Calculated properties

At the HSE06 hybrid DFT level, an O vacancy with added 2 H near the interface of monoclinic HfO2(001) on amorphous SiO2 (0.2 Å into the monoclinic HfO2 from interface 1) (remark: one site in one model; a metastable level; includes a wider rearrangement of the stack; this method missed its lab check) shows a transition level above valence band of monoclinic HfO2 (+1/0) of 2.57 eV.